Calculated properties

LAK with a full core hole on r2SCAN geometries predicts that an O atom (neighbours Ga at 1.87 Å (which has 4 O), Ga at 1.91 Å (4 O), Ga at 2.01 Å (5 O), Zn at 2.37 Å (4 O); 2.94 Å from the defect) at an O vacancy (charge 0; the missing O was bonded to 1 Ga and 2 Zn; nearest metals Ga at 1.5 Å, Zn at 1.5 Å, Zn at 1.9 Å, Ga at 3.0 Å and Zn at 3.3 Å) in Ga-Zn-O in the amorphous phase (Ga:Zn at. ratio 1:2) (1 eV broadening, energy scale calibrated to ZnO's measured peak) (remark: such values missed their lab check; a learned potential made the glass) has an O K-edge XANES onset energy at σ = 0.25 Mb of 532.78 eV, an O K-edge XAS centroid (528–548 eV) of 538.89 eV, an energy position of peak 1 of 3 in the O K-edge X-ray absorption near-edge structure of 534.9 eV, a photon energy of O K-edge absorption peak 2 of 3 of 537.8 eV and an O K-edge absorption peak energy (3rd of 3 peaks) of 543.6 eV.

r2SCAN with a full core hole predicts that an O atom (neighbours Zn at 1.91 Å (which has 5 O), Zn at 1.95 Å (5 O), In at 2.19 Å (6 O), In at 2.49 Å (5 O)) in low-density amorphous InGaZnO₄ (5.53 g/cm³) (defect-free, quenched sample 7, 1 eV broadening, energy scale calibrated to ZnO's measured peak) (remark: such values missed their lab check; a learned potential made the glass) has an O K-edge XANES onset energy at σ = 0.25 Mb of 531.56 eV, an O K-edge XAS centroid (528–548 eV) of 538.47 eV, an energy position of peak 1 of 5 in the O K-edge X-ray absorption near-edge structure of 532.9 eV, a photon energy of O K-edge absorption peak 2 of 5 of 534.6 eV, an O K-edge absorption peak energy (3rd of 5 peaks) of 537.3 eV and a X-ray absorption peak energy Ep (O K edge, 4th of 5 peaks) of 541.5 eV.

r2SCAN with a full core hole gives an O atom (of a hydroxyl; neighbours Ga at 1.85 Å (which has 4 O), Ga at 1.93 Å (5 O); H at 1.021 Å; 1.02 Å from the defect) at interstitial H (charge +1; as a hydroxyl; nearest metals Ga at 2.3 Å, Ga at 2.3 Å, Ga at 2.5 Å, Ga at 2.5 Å and Ga at 3.1 Å) in amorphous Ga2O3 (1 eV broadening, energy scale calibrated to ZnO's measured peak) (remark: such values missed their lab check; a learned potential made the glass) an O K-edge XANES onset energy at σ = 0.25 Mb of 533.59 eV, an O K-edge XAS centroid (528–548 eV) of 540.16 eV, an energy position of peak 1 of 4 in the O K-edge X-ray absorption near-edge structure of 534.7 eV, a photon energy of O K-edge absorption peak 2 of 4 of 539.4 eV, an O K-edge absorption peak energy (3rd of 4 peaks) of 541.0 eV and a X-ray absorption peak energy Ep (O K edge, 4th of 4 peaks) of 545.5 eV.

LAK with a full core hole on r2SCAN geometries gives an O atom (of a hydroxyl; neighbours Ga at 1.88 Å (which has 4 O), In at 2.14 Å (6 O); H at 0.973 Å; 0.97 Å from the defect) at interstitial H (charge +1; as a hydroxyl; nearest metals Ga at 2.4 Å, Ga at 2.6 Å, In at 2.7 Å, Ga at 2.9 Å and Ga at 3.6 Å) in In-Ga-O in the amorphous phase (In:Ga at. ratio 1:5) (1 eV broadening, energy scale calibrated to ZnO's measured peak) (remark: such values missed their lab check; a learned potential made the glass) an O K-edge XANES onset energy at σ = 0.25 Mb of 534.23 eV, an O K-edge XAS centroid (528–548 eV) of 539.47 eV, an energy position of peak 1 of 2 in the O K-edge X-ray absorption near-edge structure of 536.2 eV and a photon energy of O K-edge absorption peak 2 of 2 of 539.5 eV.

LAK with a full core hole on r2SCAN geometries predicts that an O atom (neighbours Ga at 1.99 Å (which has 5 O), In at 2.15 Å (5 O), In at 2.18 Å (6 O), In at 2.45 Å (5 O); 2.8 Å from the defect) at an O vacancy (charge +2; the missing O was bonded to 3 In; nearest metals In at 2.7 Å, In at 2.7 Å, Ga at 2.8 Å, In at 2.9 Å and In at 3.2 Å) in amorphous In-Ga oxide (In:Ga = 1:1) (1 eV broadening, energy scale calibrated to ZnO's measured peak) (remark: such values missed their lab check; a learned potential made the glass) has an O K-edge XANES onset energy at σ = 0.25 Mb of 531.53 eV, an O K-edge XAS centroid (528–548 eV) of 538.40 eV, an energy position of peak 1 of 3 in the O K-edge X-ray absorption near-edge structure of 533.5 eV, a photon energy of O K-edge absorption peak 2 of 3 of 538.7 eV and an O K-edge absorption peak energy (3rd of 3 peaks) of 541.8 eV.

r2SCAN with a full core hole predicts that an O atom (neighbours Zn at 1.91 Å (which has 4 O), Zn at 1.97 Å (5 O), Zn at 2.05 Å (5 O), In at 2.06 Å (5 O)) in a-InGaZnO (In:Ga:Zn = 5:1:6) (defect-free, quenched sample 5, 1 eV broadening, energy scale calibrated to ZnO's measured peak) (remark: such values missed their lab check; a learned potential made the glass) has an O K-edge XANES onset energy at σ = 0.25 Mb of 531.90 eV, an O K-edge XAS centroid (528–548 eV) of 538.69 eV, an energy position of peak 1 of 2 in the O K-edge X-ray absorption near-edge structure of 535.2 eV and a photon energy of O K-edge absorption peak 2 of 2 of 537.4 eV.

r2SCAN with half a core hole gives an O atom (neighbours Ga at 1.86 Å (which has 4 O), Ga at 1.88 Å (4 O), In at 2.18 Å (5 O)) in a-InGaZnO (In:Ga:Zn = 2:2:1) (defect-free, quenched sample 6, 1 eV broadening, energy scale calibrated to ZnO's measured peak) (remark: such values missed their lab check; a learned potential made the glass) an O K-edge XANES onset energy at σ = 0.25 Mb of 532.40 eV, an O K-edge XAS centroid (528–548 eV) of 539.20 eV, an energy position of peak 1 of 2 in the O K-edge X-ray absorption near-edge structure of 539.1 eV and a photon energy of O K-edge absorption peak 2 of 2 of 546.1 eV.

LAK with a full core hole on r2SCAN geometries predicts that an O atom (neighbours Zn at 1.96 Å (which has 4 O), Zn at 1.98 Å (4 O), In at 2.08 Å (5 O), In at 2.51 Å (6 O)) in a-InGaZnO (In:Ga:Zn = 2:1:3) (defect-free, quenched sample 2, 1 eV broadening, energy scale calibrated to ZnO's measured peak) (remark: such values missed their lab check; a learned potential made the glass) has an O K-edge XANES onset energy at σ = 0.25 Mb of 531.42 eV, an O K-edge XAS centroid (528–548 eV) of 538.28 eV, an energy position of peak 1 of 3 in the O K-edge X-ray absorption near-edge structure of 533.3 eV, a photon energy of O K-edge absorption peak 2 of 3 of 538.5 eV and an O K-edge absorption peak energy (3rd of 3 peaks) of 546.5 eV.

r2SCAN with half a core hole predicts that the mean spectrum of 8 random O atoms in In-Zn-O in the amorphous phase (In:Zn at. ratio 5:1) (defect-free, quenched sample 3, 1 eV broadening, energy scale calibrated to ZnO's measured peak) (remark: such values missed their lab check; a learned potential made the glass) has an O K-edge XANES onset energy at σ = 0.25 Mb of 531.26 eV, an O K-edge XAS centroid (528–548 eV) of 538.33 eV, an energy position of peak 1 of 2 in the O K-edge X-ray absorption near-edge structure of 533.5 eV and a photon energy of O K-edge absorption peak 2 of 2 of 538.2 eV.

r2SCAN with a full core hole gives an O atom (neighbours In at 2.08 Å (which has 5 O), In at 2.20 Å (6 O), In at 2.22 Å (5 O), In at 2.34 Å (5 O); 2.47 Å from the defect) at an O vacancy (charge +2; the missing O was bonded to 3 In and 1 Zn; nearest metals In at 2.2 Å, In at 2.4 Å, Zn at 2.7 Å, In at 2.7 Å and Zn at 2.9 Å) in amorphous In-Ga-Zn oxide (In:Ga:Zn = 3:1:1) (1 eV broadening, energy scale calibrated to ZnO's measured peak) (remark: such values missed their lab check; a learned potential made the glass) an O K-edge XANES onset energy at σ = 0.25 Mb of 531.38 eV, an O K-edge XAS centroid (528–548 eV) of 538.36 eV, an energy position of peak 1 of 2 in the O K-edge X-ray absorption near-edge structure of 532.9 eV and a photon energy of O K-edge absorption peak 2 of 2 of 540.6 eV.

r2SCAN with half a core hole gives an O atom (of a hydroxyl; neighbours Ga at 1.93 Å (which has 5 O), In at 2.25 Å (6 O); H at 0.971 Å; 0.97 Å from the defect) at interstitial H (charge +1; as a hydroxyl; nearest metals Ga at 2.3 Å, Ga at 2.6 Å, In at 2.7 Å, Zn at 3.2 Å and In at 3.2 Å) in amorphous In-Ga-Zn oxide (In:Ga:Zn = 4:1:1) (1 eV broadening, energy scale calibrated to ZnO's measured peak) (remark: such values missed their lab check; a learned potential made the glass) an O K-edge XANES onset energy at σ = 0.25 Mb of 534.29 eV, an O K-edge XAS centroid (528–548 eV) of 540.26 eV, an energy position of peak 1 of 2 in the O K-edge X-ray absorption near-edge structure of 536.6 eV and a photon energy of O K-edge absorption peak 2 of 2 of 539.8 eV.

r2SCAN with a full core hole gives an O atom (of a hydroxyl; neighbours Ga at 1.97 Å (which has 4 O), In at 2.21 Å (6 O), In at 2.42 Å (6 O); H at 0.995 Å; 1.0 Å from the defect) at interstitial H (charge +1; as a hydroxyl; nearest metals Ga at 2.3 Å, In at 2.6 Å, In at 2.6 Å, Ga at 2.7 Å and Ga at 2.7 Å) in In-Ga-O in the amorphous phase (In:Ga at. ratio 1:2) (1 eV broadening, energy scale calibrated to ZnO's measured peak) (remark: such values missed their lab check; a learned potential made the glass) an O K-edge XANES onset energy at σ = 0.25 Mb of 533.73 eV, an O K-edge XAS centroid (528–548 eV) of 539.47 eV and an energy of the sole O K-edge XANES peak of 539.0 eV.

r2SCAN with half a core hole gives an O atom (neighbours Ga at 1.85 Å (which has 4 O), Ga at 1.86 Å (4 O), Zn at 2.10 Å (3 O); 3.36 Å from the defect) at an O vacancy (charge 0; the missing O was bonded to 2 Ga and 1 Zn; nearest metals Ga at 1.6 Å, Zn at 1.7 Å, Ga at 2.8 Å, Zn at 3.0 Å and Ga at 3.2 Å) in amorphous Ga-Zn oxide (Ga:Zn = 1:1) (1 eV broadening, energy scale calibrated to ZnO's measured peak) (remark: such values missed their lab check; a learned potential made the glass) an O K-edge XANES onset energy at σ = 0.25 Mb of 532.15 eV, an O K-edge XAS centroid (528–548 eV) of 539.01 eV, an energy position of peak 1 of 3 in the O K-edge X-ray absorption near-edge structure of 538.7 eV, a photon energy of O K-edge absorption peak 2 of 3 of 543.9 eV and an O K-edge absorption peak energy (3rd of 3 peaks) of 547.1 eV.

r2SCAN with half a core hole gives an O atom (neighbours In at 2.08 Å (which has 5 O), In at 2.18 Å (5 O), In at 2.24 Å (6 O), In at 2.53 Å (6 O); 1.98 Å from the defect) at an O vacancy (charge +2; the missing O was bonded to 3 In; nearest metals In at 2.0 Å, In at 2.0 Å, In at 2.2 Å, In at 3.4 Å and In at 3.4 Å) in In-Zn-O in the amorphous phase (In:Zn at. ratio 2:1) (1 eV broadening, energy scale calibrated to ZnO's measured peak) (remark: such values missed their lab check; a learned potential made the glass) an O K-edge XANES onset energy at σ = 0.25 Mb of 531.06 eV, an O K-edge XAS centroid (528–548 eV) of 538.00 eV, an energy position of peak 1 of 4 in the O K-edge X-ray absorption near-edge structure of 533.0 eV, a photon energy of O K-edge absorption peak 2 of 4 of 536.4 eV, an O K-edge absorption peak energy (3rd of 4 peaks) of 540.4 eV and a X-ray absorption peak energy Ep (O K edge, 4th of 4 peaks) of 545.4 eV.

r2SCAN with half a core hole predicts that an O atom (neighbours In at 2.06 Å (which has 5 O), In at 2.11 Å (5 O), In at 2.15 Å (5 O)) in amorphous In-Ga oxide (In:Ga = 2:1) (defect-free, quenched sample 6, 1 eV broadening, energy scale calibrated to ZnO's measured peak) (remark: such values missed their lab check; a learned potential made the glass) has an O K-edge XANES onset energy at σ = 0.25 Mb of 530.99 eV, an O K-edge XAS centroid (528–548 eV) of 538.23 eV, an energy position of peak 1 of 2 in the O K-edge X-ray absorption near-edge structure of 533.3 eV and a photon energy of O K-edge absorption peak 2 of 2 of 537.7 eV.

r2SCAN with half a core hole predicts that an O atom (neighbours Zn at 1.95 Å (which has 4 O), Ga at 1.95 Å (5 O), Ga at 2.02 Å (5 O), Zn at 2.03 Å (4 O)) in a-InGaZnO (In:Ga:Zn = 1:2:1) (defect-free, quenched sample 8, 1 eV broadening, energy scale calibrated to ZnO's measured peak) (remark: such values missed their lab check; a learned potential made the glass) has an O K-edge XANES onset energy at σ = 0.25 Mb of 532.99 eV, an O K-edge XAS centroid (528–548 eV) of 539.15 eV, an energy position of peak 1 of 2 in the O K-edge X-ray absorption near-edge structure of 536.7 eV and a photon energy of O K-edge absorption peak 2 of 2 of 540.5 eV.

r2SCAN with a full core hole gives an O atom (neighbours Ga at 1.84 Å (which has 4 O), Ga at 1.86 Å (4 O), Zn at 1.91 Å (4 O)) in amorphous Ga-Zn oxide (Ga:Zn = 2:1) (defect-free, quenched sample 1, 1 eV broadening, energy scale calibrated to ZnO's measured peak) (remark: such values missed their lab check; a learned potential made the glass) an O K-edge XANES onset energy at σ = 0.25 Mb of 533.00 eV, an O K-edge XAS centroid (528–548 eV) of 538.60 eV and an energy of the sole O K-edge XANES peak of 536.4 eV.

r2SCAN with a full core hole gives an O atom (of a hydroxyl; neighbours Zn at 1.97 Å (which has 4 O), Zn at 1.98 Å (4 O), Zn at 2.46 Å (5 O); H at 0.971 Å; 0.97 Å from the defect) at interstitial H (charge +1; as a hydroxyl; nearest metals Zn at 2.3 Å, Zn at 2.3 Å, Zn at 2.5 Å, Zn at 2.6 Å and Zn at 2.6 Å) in Ga-Zn-O in the amorphous phase (Ga:Zn at. ratio 1:5) (1 eV broadening, energy scale calibrated to ZnO's measured peak) (remark: such values missed their lab check; a learned potential made the glass) an O K-edge XANES onset energy at σ = 0.25 Mb of 533.41 eV, an O K-edge XAS centroid (528–548 eV) of 539.38 eV, an energy position of peak 1 of 2 in the O K-edge X-ray absorption near-edge structure of 537.9 eV and a photon energy of O K-edge absorption peak 2 of 2 of 543.9 eV.

LAK with a full core hole on r2SCAN geometries predicts that an O atom (neighbours Zn at 1.94 Å (which has 4 O), Zn at 1.98 Å (5 O), In at 2.11 Å (5 O), In at 2.21 Å (6 O)) in In-Zn-O in the amorphous phase (In:Zn at. ratio 1:1) (defect-free, quenched sample 6, 1 eV broadening, energy scale calibrated to ZnO's measured peak) (remark: such values missed their lab check; a learned potential made the glass) has an O K-edge XANES onset energy at σ = 0.25 Mb of 532.16 eV, an O K-edge XAS centroid (528–548 eV) of 538.54 eV, an energy position of peak 1 of 3 in the O K-edge X-ray absorption near-edge structure of 534.1 eV, a photon energy of O K-edge absorption peak 2 of 3 of 537.1 eV and an O K-edge absorption peak energy (3rd of 3 peaks) of 544.7 eV.

r2SCAN with a full core hole gives an O atom (neighbours In at 2.14 Å (which has 5 O), In at 2.15 Å (5 O), In at 2.26 Å (6 O), In at 2.40 Å (5 O); 2.37 Å from the defect) at an O vacancy (charge +2; the missing O was bonded to 4 In; nearest metals In at 2.1 Å, In at 2.2 Å, In at 2.5 Å, In at 2.6 Å and Zn at 3.4 Å) in amorphous In-Ga-Zn oxide (In:Ga:Zn = 10:1:1) (1 eV broadening, energy scale calibrated to ZnO's measured peak) (remark: such values missed their lab check; a learned potential made the glass) an O K-edge XANES onset energy at σ = 0.25 Mb of 531.03 eV, an O K-edge XAS centroid (528–548 eV) of 538.15 eV, an energy position of peak 1 of 3 in the O K-edge X-ray absorption near-edge structure of 533.0 eV, a photon energy of O K-edge absorption peak 2 of 3 of 538.7 eV and an O K-edge absorption peak energy (3rd of 3 peaks) of 543.8 eV.

LAK with a full core hole on r2SCAN geometries gives an O atom (neighbours Zn at 1.98 Å (which has 4 O), In at 2.11 Å (6 O), In at 2.12 Å (5 O), Zn at 2.21 Å (5 O)) in a-InGaZnO (In:Ga:Zn = 3:2:1) (defect-free, quenched sample 6, 1 eV broadening, energy scale calibrated to ZnO's measured peak) (remark: such values missed their lab check; a learned potential made the glass) an O K-edge XANES onset energy at σ = 0.25 Mb of 531.22 eV, an O K-edge XAS centroid (528–548 eV) of 538.51 eV, an energy position of peak 1 of 4 in the O K-edge X-ray absorption near-edge structure of 532.6 eV, a photon energy of O K-edge absorption peak 2 of 4 of 537.6 eV, an O K-edge absorption peak energy (3rd of 4 peaks) of 541.8 eV and a X-ray absorption peak energy Ep (O K edge, 4th of 4 peaks) of 543.7 eV.

r2SCAN with half a core hole predicts that an O atom (of a hydroxyl; neighbours Zn at 2.10 Å (which has 4 O), In at 2.16 Å (6 O), In at 2.25 Å (6 O); H at 0.989 Å; 0.99 Å from the defect) at interstitial H (charge +1; as a hydroxyl; nearest metals Zn at 2.4 Å, Zn at 2.5 Å, Ga at 2.6 Å, In at 2.7 Å and In at 2.8 Å) in a-InGaZnO (In:Ga:Zn = 4:2:3) (1 eV broadening, energy scale calibrated to ZnO's measured peak) (remark: such values missed their lab check; a learned potential made the glass) has an O K-edge XANES onset energy at σ = 0.25 Mb of 533.39 eV, an O K-edge XAS centroid (528–548 eV) of 540.06 eV, an energy position of peak 1 of 2 in the O K-edge X-ray absorption near-edge structure of 536.1 eV and a photon energy of O K-edge absorption peak 2 of 2 of 540.1 eV.

r2SCAN with a full core hole predicts that an O atom (neighbours Ga at 1.90 Å (which has 6 O), Ga at 1.93 Å (5 O), In at 2.10 Å (6 O)) in a-InGaZnO (In:Ga:Zn = 2:3:1) (defect-free, quenched sample 2, 1 eV broadening, energy scale calibrated to ZnO's measured peak) (remark: such values missed their lab check; a learned potential made the glass) has an O K-edge XANES onset energy at σ = 0.25 Mb of 531.56 eV, an O K-edge XAS centroid (528–548 eV) of 538.90 eV, an energy position of peak 1 of 4 in the O K-edge X-ray absorption near-edge structure of 534.8 eV, a photon energy of O K-edge absorption peak 2 of 4 of 538.3 eV, an O K-edge absorption peak energy (3rd of 4 peaks) of 540.3 eV and a X-ray absorption peak energy Ep (O K edge, 4th of 4 peaks) of 542.1 eV.

r2SCAN with a full core hole predicts that an O atom (neighbours In at 2.04 Å (which has 4 O), In at 2.12 Å (5 O), In at 2.21 Å (6 O), In at 2.35 Å (6 O)) in amorphous In-Ga-Zn oxide (In:Ga:Zn = 2:1:1) (defect-free, quenched sample 6, 1 eV broadening, energy scale calibrated to ZnO's measured peak) (remark: such values missed their lab check; a learned potential made the glass) has an O K-edge XANES onset energy at σ = 0.25 Mb of 531.49 eV, an O K-edge XAS centroid (528–548 eV) of 538.33 eV, an energy position of peak 1 of 2 in the O K-edge X-ray absorption near-edge structure of 533.8 eV and a photon energy of O K-edge absorption peak 2 of 2 of 537.7 eV.